fcc Cu symmetric tilt Σ5 (310)/[001] GB with Pb solute, solute on the Cu site 2.1 Å away from the interface plane, boundary area of 0.81 nm² per solute atom by DFT (r2SCAN) (remark: this method missed its lab check) -> segregation energy relative to a substitutional site in bulk Cu (negative = favorable segregation) -0.54 eV